{"formula": "pristine (1̄11) facet of m-ZrO₂", "case": "Hf atom (bonded to 4 Cl, and to 2 O of the surface) of intact adsorbed HfCl4, coverage = 0.75/nm2", "xc": "r²SCAN ΔSCF on r²SCAN+rVV10 geometries", "remark": "not checked against measurements; partly dissociated, with a bond stretched by over 18%; less sure for a transition metal in a compound", "core-level Hf 4f7/2 binding-energy shift (relative to Hf bonded to 4 Cl in gaseous HfCl4) [eV]": -2.17, "initial-state part of the Hf 4f7/2 shift (relative to Hf bonded to 4 Cl in gaseous HfCl4) [eV]": -0.86, "final-state (screening) part of the Hf 4f7/2 shift (relative to Hf bonded to 4 Cl in gaseous HfCl4) [eV]": -1.31}
{"formula": "freestanding 10-cation-layer (010) slab cleaved from bulk C2/m β-Ga₂O₃", "case": "reference cell for hkl: 12.2 × 3.0 × 5.8 Å, adsorbate loading per face: 2 H₂O per 69 Å²", "xc": "r²SCAN+rVV10", "remark": "not checked against measurements", "mean bond length of O bound to 2 cations (at the surface) [Å]": 1.82, "mean Bader charge of O bound to 2 cations (at the surface) [e]": -1.26, "mean bond length of O bound to 3 cations (at the surface) [Å]": 1.91, "mean Bader charge of O bound to 3 cations (at the surface) [e]": -1.28, "mean bond length of OH bound to 1 cation (at the surface) [Å]": 1.81, "mean Bader charge of OH bound to 1 cation (at the surface) [e]": -0.63}
{"formula": "wurtzite-structure AlN with 6.25% cation-site occupancy by zirconium and 2.08% charge-compensating metal-site vacancies", "case": "(0001)-oriented film at -2% biaxial strain, single Al₄₄Zr₃N₄₈ special quasirandom structure", "xc": "PBEsol", "remark": "not checked against measurements", "static permittivity perpendicular to c (at fixed strain)": 8.65, "static permittivity along c (at fixed strain)": 12.46}
{"formula": "aluminium nitride", "case": "In_Al, uncharged defects at 1E20/cm3, mean over crystal directions", "xc": "PBEsol (partly with r²SCAN force constants) + T-matrix and Boltzmann transport", "remark": "the same calculation in r2SCAN missed its lab check", "reduction of the lattice thermal conductivity at 300 K [%]": 59, "added thermal resistivity at 300 K [m K/kW]": 4.6}
{"formula": "P-doped 2H-WS₂ (P63/mmc, 6.25% of S sites substituted, 2.3×10²¹ cm⁻³)", "case": "non-SOC calculation, bulk layered phase, ordered array of charge-neutral dopants, undoped lattice constants from r2SCAN+rVV10", "xc": "LAK on r²SCAN+rVV10 geometries", "remark": "the same calculation in HSE06 missed its lab check", "calculated change in the band gap on doping (between the host-like band edges) [eV]": -0.222}
{"formula": "gaseous MoOCl(NEt2)", "case": "name: chloro(diethylamido)oxomolybdenum", "xc": "ωB97M-V without VV10//ωB97X-D3(BJ)", "remark": "not checked against measurements; a ground state's spin is unsure", "mean static electronic polarizability [Å³]": 17.4}
{"formula": "a single Co adatom on Rh(100)", "xc": "r²SCAN+rVV10", "remark": "the program warned about an electronic state", "distance to the nearest Rh atom (at its lowest site) [Å]": 2.45, "height above the clean surface's outermost atom (at its lowest site) [Å]": 1.55, "Bader charge (at its lowest site) [e]": 0.37, "magnitude of its Hirshfeld spin moment (at its lowest site) [μB]": 2.41}
{"formula": "gas-phase silylation reaction TiI₄ + SiH₄ → Ti(SiH₃)I₃ + HI", "xc": "ωB97X-D3(BJ)", "reaction entropy at 298 K and 1 bar [J/(mol K)]": 25.3, "zero-point contribution to the reaction enthalpy [kJ/mol]": -4.6}